| Compound | System | Functional | Remark | Peak electron-impact TICS [Å²] |
|---|---|---|---|---|
| gaseous BBr3(PMe3) | name: tribromo(trimethylphosphine)boron | binary-encounter-Bethe (BEB) theory on Hartree-Fock orbitals with an ωB97M-V threshold | this method missed its lab check | 25.4 |